DFT results

crystal; symmetry; theory; result
monoclinic CaPbI4; C2/m, #12; r2SCAN+rVV10; heat of formation -1.29 eV atom⁻¹
triclinic C15H14N4O5; P-1, #2; r2SCAN+rVV10; "energy above the convex hull 237 meV/atom; cohesive energy E_c 5.05 eV atom⁻¹; ρ_calc 1.57 g cm⁻³"
orthorhombic Ca7SnGe2N2; Cmmm, #65; DFT-r2SCAN; average interband contribution to Im(ε) in the 800–2500 nm range 5.7
cubic Li4MnBr6F; F-43m, #216; r2SCAN+U+rVV10; "interband part of Im ε(ω) at a photon energy of 3 eV 0.82; interband part of Im ε(ω) at a photon energy of 5 eV 1.2"